r2SCAN ΔSCF on r2SCAN+rVV10 geometries predicts that a Zn atom (in CH3Zn; bonded to C, and to 2 O of the surface) of the adsorbed product of the step O-H* + ZnMe2 → O-ZnMe* + CH4 on hydroxylated wurtzite ZnO(0001), with 5.6 bridging OH per nm² (coverage 0.92 per nm²) (remark: not checked against measurements; the slab has an unscreened polarization field; the product may have lower forms) has a core-level Zn 2p3/2 binding-energy shift (relative to Zn bonded to 2 C in gaseous ZnMe2) of -3.83 eV, an initial-state part of the Zn 2p3/2 shift (relative to Zn bonded to 2 C in gaseous ZnMe2) of -2.52 eV and a final-state (screening) part of the Zn 2p3/2 shift (relative to Zn bonded to 2 C in gaseous ZnMe2) of -1.31 eV.
HISS gives an O vacancy with added N near the interface of amorphous HfO2 on amorphous In2O3 (2.0 Å into the amorphous HfO2 from interface 1) (remark: one site in one model; one charge is only metastable; includes a wider rearrangement of the stack; the same calculation in HSE06 missed its lab check) a +1/0 CTL referenced to the VBM of amorphous In2O3 of 3.17 eV.
PBEsol on r2SCAN+rVV10 geometries gives a freestanding (101)-oriented HfO2 thin film 8 cation layers thick, cut from the ferroelectric orthorhombic Pca2_1 phase (P ∥ c, 1 HF(ads) per face, 36 Å² cell) (remark: not checked against measurements; includes the effect of the field from its faces' net charge; the bare film is only metastable; it may have no barrier to the lower form; only metastable) an E_ads per HF on the clean slab (negative if exothermic) of -2.825 eV.
PBEsol gives Hf0.5Zr0.5O2 in the antipolar Pbca structure, dual-substituted on the cation sublattice with 3.12% Ge and 3.12% Ce (relaxed lattice parameters and positions (zero stress), one Hf15Zr15GeCeO64 SQS, no configurational averaging) (remark: not checked against measurements) a shortest pseudocubic lattice parameter of 5.016 Å, an intermediate axis length of the pseudocubic unit cell of 5.064 Å and a longest pseudocubic lattice constant of 5.230 Å.
HSE06 ΔSCF on r2SCAN+rVV10 geometries predicts that a C atom (bonded to 3 H and N; C-N 1.49 Å) of intact adsorbed Hf(NEtMe)4 on bare β-Si3N4(0001) (coverage 0.67 per nm²) (remark: its lab check passed, but had no case like this; the surface is metastable, as it has a lower form; partly dissociated, with a bond stretched by over 18%) has a C 1s binding energy (referenced to the vacuum level of the adsorbate-free surface, calibrated to one measured line) of 290.43 eV.
transition-state theory on r2SCAN+rVV10 with PBEsol's prefactor gives Zr/Zr(0001), single adatom at a B-type step (remark: this method missed its lab check on barriers; the slab's magnetism may be an artefact; only a scale, as the barrier is under 3 kT) a terrace site-to-site jump frequency per path at 25 °C of 1e+12 s⁻¹, a terrace site-to-site jump frequency per path at 100 °C of 1e+12 s⁻¹, a terrace site-to-site jump frequency per path at 250 °C of 1.1e+12 s⁻¹ and a terrace site-to-site jump frequency per path at 400 °C of 1.1e+12 s⁻¹.
G0W0@ωB97X-D3(BJ)//ωB97X-D3(BJ) gives gaseous Mo(CO)4(SMe2) (name: tetracarbonyl(dimethyl sulfide)molybdenum) (remark: not checked against measurements) a binding energy of occupied level 13 counted down from the HOMO, degenerate levels counted once of 15.3 eV, a binding energy of occupied level 14 counted down from the HOMO, degenerate levels counted once of 15.3 eV, a binding energy of occupied level 15 counted down from the HOMO, degenerate levels counted once of 15.7 eV, a binding energy of occupied level 16 counted down from the HOMO, degenerate levels counted once of 16.2 eV, a binding energy of occupied level 17 counted down from the HOMO, degenerate levels counted once of 16.3 eV and a binding energy of occupied level 18 counted down from the HOMO, degenerate levels counted once of 17.7 eV.
r2SCAN with HSE06 band edges predicts that interstitial Co in GaAl3P4 (P-43m) (an ordered alloy, in the growth that favours it most, with chemical potentials relative to the elements of -0.33 eV for Co) (remark: a lower state may be missing; an unsure finite-size correction; not checked against measurements) has a formation energy E_f of the defect with charge +3 for a Fermi level at the top of the valence band of 1.33 eV.
PBEsol on HSE06 geometries gives a Fe interstitial defect (Fe_i) in zincblende gallium(III) arsenide (charge +2, spin 2, about C3v symmetry, nucleus: As with 4 Ga at 2.51 to 2.52 Å and 1 Fe at 2.61 Å, 2.61 Å from the atom with the most spin) a net spin within the atom's Voronoi cell of 0.084 electrons.
r2SCAN predicts that wurtzite-structure AlN with 8.33% of its cation sites occupied by Fe (relaxed lattice parameters and positions (zero stress), one Al44Fe4N48 SQS, no configurational averaging) has a √(C33^D/ρ) of 10.70 km s⁻¹.
ωB97M-V//ωB97X-D3(BJ) predicts that the reaction Ir(C5H5)(cod) + N2H4 → Ir(NH2NH)(cod) + C5H6 in the gas phase (cod: 1,5-cyclooctadiene) (remark: this method missed its lab check on activation energies; the saddle lies below the separated products) has an enthalpy barrier at 298 K with respect to the free reactants on the singlet potential energy surface of 136.5 kJ mol⁻¹.
a collision-limit estimate on r2SCAN-D4//PBE0-D3(BJ) predicts that the gas-phase reaction Ru(vtms)(CO)4 → Ru(CO)4 + SiMe3(vinyl) (vtms: vinyltrimethylsilane) (remark: not checked against measurements) has a log10 k∞ (s⁻¹), upper bound, 200 °C of 6.3, a log10 k∞ (s⁻¹), upper bound, 300 °C of 8.7 and a log10 k∞ (s⁻¹), upper bound, 400 °C of 10.4.
ωB97M-V//ωB97X-D3(BJ) gives gas-phase dissociative attachment (e + MoF5(NiPr2) → NiPr2 + MoF5⁻) (remark: not checked against measurements) a thermochemical threshold at 0 K of -1.55 eV.
r2SCAN gives an O vacancy with added H near the interface of amorphous ZrO2 on amorphous Al2O3 (0.6 Å into the amorphous ZrO2 from interface 1) (remark: one site in one model; a nearby site is lower; a lower state of another sort isn't counted; not checked against measurements) an Eb(H) at constant q = +1 (vs. free H atom, Eb > 0 means bound) of 3.27 eV.
LDA on r2SCAN+rVV10 geometries gives a free-standing (-111) film of 6 cation layers cut from monoclinic (P21/c) ZrO2 (bare, doped with 1 Hf for Zr per 44 Å² cell, dopants in the outermost cation layer) (remark: not checked against measurements) a solution energy (taking up monoclinic HfO2 and giving off monoclinic ZrO2) of 0.078 eV per Hf and a dopant-induced shift in the vacuum-level step ΔE_vac (dopant side minus far side) of 0.05 eV.
r2SCAN gives Fe migration by the interstitial mechanism in HfC (Fm-3m) (remark: not checked against measurements) a migration barrier in all three dimensions of 1.29 eV and a dissolution energy of Fe at the rate-limiting saddle point (reference: bulk iron) of 7.52 eV.
ωB97M-V/SMD//B3LYP-D4 gives the aqueous cleavage of the In-O bond of In(OH)2(H2O)-OZn(OH)(H2O)2 (a cluster model of an oxide of In, Ga, Zn or Sn, such as IGZO or ITO) by HF with H3O⁺ (route starting with metal binding of the new group, in 1 M pre-associated etchant with 3 extra explicit solvent waters) (remark: this method missed its lab check; the change with temperature is unreliable; the metal has fewer neighbors than in many solids, so may react far more easily than its film; the metal may hold too few waters; ωB97M-V's barriers on metals are below measured ones; forms with a further bridge, which can be much lower, were left out) a decadic logarithm of the Eyring–Polanyi rate per bond in s⁻¹ at 80 °C with the pre-formed etchant complex at 1 mol dm⁻³ of 5.5.
HSE06 gives Al on In's site next to N on O's site in bixbyite In2O3 (Ia-3) (charge +2, spin 1/2, on the In site with 6 O at a mean 2.19 Å, about C1 symmetry, nucleus: In with 6 O at 2.10 to 2.28 Å, 3.18 Å from the atom with the most spin) an indium-115 quadrupole coupling constant eQV_zz/h of 197 MHz, an EFG asymmetry parameter η of 0.45, a net spin within the atom's Voronoi cell of 0.005 electrons, a PAW-sphere s spin population of the atom of 0.002 electrons, a p-orbital spin population in the atom's PAW sphere of 0.003 electrons and a d contribution to the site's PAW-sphere spin magnetisation of 0.002 electrons.
HSE06 + one-dimensional multiphonon theory gives substitutional Ag on the In site (AgIn) in zincblende indium(III) phosphide (M_tot = 1 μ_B at q = -1, M_tot = 0 μ_B at q = -2) (remark: from an extrapolated curve; other routes probably dominate; such values missed their lab check badly, and real capture can be far faster) a direct nonradiative multiphonon hole capture cross section at T = 300 K, initial charge state -2 of 1.2e-19 cm², a direct nonradiative multiphonon hole capture cross section at T = 150 K, initial charge state -2 of 2.2e-21 cm², a direct nonradiative multiphonon hole capture cross section at T = 450 K, initial charge state -2 of 2.5e-18 cm², a direct multiphonon hole capture coefficient at 300 K for the defect in charge state -2 of 1.8e-12 cm³/s and an activation energy of the hole capture cross section near 300 K for charge state -2 of 0.18 eV.
optB88-vdW//rev-vdW-DF2 predicts that the reaction Al(iPr-amd)* → Al* + iPr-amd* on Al-terminated NiAl(100) (iPr-amd: N,N'-diisopropylacetamidinate) (remark: the same calculation in rev-vdW-DF2 missed its lab check) has an activation energy from the adsorbed reactant of 0.66 eV.
r2SCAN gives an O atom (neighbours Zn at 1.87 Å (which has 3 O), Zn at 1.89 Å (4 O), Zn at 1.89 Å (4 O), Zn at 2.20 Å (5 O); 3.66 Å from the defect) at an O vacancy (charge +2; the missing O was bonded to 4 Zn; nearest metals Zn at 2.3 Å, Zn at 2.4 Å, Zn at 2.6 Å, Zn at 3.3 Å and Zn at 3.4 Å) in gallium zinc oxide (amorphous, 1 Ga per 5 Zn) (remark: such values missed their lab check; a learned potential made the glass) a ¹⁷O quadrupolar coupling constant C_Q of 3.41 MHz and an EFG asymmetry parameter η of 0.36.
RPBE gives O vacancy close to the Ge(001)/SiO2 interface (0.5 Å into the amorphous SiO2 from interface 1, total charge 0, reaction: Si-Ge + H2 → Si-H + H-Ge) (remark: one path at one site in one model; an end point may not be fully relaxed; may include a change elsewhere in the stack; more than one step, with one saddle converged; the path dips below its start; the reactants have a lower arrangement; not checked against measurements) a barrier for the forward reaction of 1.06 eV.
optB88-vdW//rev-vdW-DF2 predicts that hydrogen transfer from adsorbed BH2N(C(CH3)(NCH3))(CH3) to the Cu(111) surface leaving adsorbed BHN(C(CH3)(NCH3))(CH3) (remark: the same calculation in rev-vdW-DF2 missed its lab check; a lower, chelated state may have been missed) has an activation energy from the adsorbed reactant of 0.78 eV.
r2SCAN gives an O atom (bonded to 4 In; 2.94 Å from the defect) (the lower in shift of 2 such) at an O vacancy holding two H (charge 0; as two H on metals; the missing O was bonded to 4 In; nearest metals In at 2.2 Å, In at 2.2 Å, In at 2.2 Å, In at 2.4 Å and In at 3.7 Å) in indium gallium oxide (amorphous, 3 In per 1 Ga) (remark: not checked against measurements; a learned potential made the glass; with the core hole its sign may differ) an O 1s binding energy shift in the initial-state approximation, relative to the O mean in the pristine film of -0.18 eV and an initial-state contribution to the O 1s binding energy shift, referenced to the same atom with no defect present of 0.08 eV.